Computed values

Crystal; Case; Method; Remark; Result
α-cristobalite SiO2(101) with a single-silanol density of 4.9 nm⁻²; "band of the Hf-N stretch of N bonded to two C and Hf (mixed with the rock of CH3 bonded to N; one mode per cell) at the reacting site after the step O-H* + HfCp(NMe2)3 → O-Hf(C5H5)(NMe2)2* + HNMe2, lateral cell size 1.6 nm²"; DFT-PBEsol; "such values missed their lab check in r2SCAN+rVV10; the product may have lower forms"; harmonic frequency ω 528 cm⁻¹
otherwise H-covered Si(001)-2×1; band of the antisymmetric Si-H stretch of SiH3 bonded to Si (2 modes per cell) at the reacting site after the step Si2H6(g) → SiH3* + SiH3* (at the two atoms of one dimer (bare Si and bare Ge)), 2.4 nm² cell; DFT-PBEsol; the product may have lower forms; intensity-weighted centroid of the harmonic frequencies 2142 cm⁻¹